Simulation summary

Within LAK on r2SCAN geometries, a Ga atom (bonded to 5 O at 1.84 to 2.18 Å) in amorphous InGaZnO4 (cooled at 3 K/ps) (defect-free, quenched sample 3) (remark: such values missed their lab check; a learned potential made the glass) is found to have a C_Q(⁷¹Ga) of 12.2 MHz.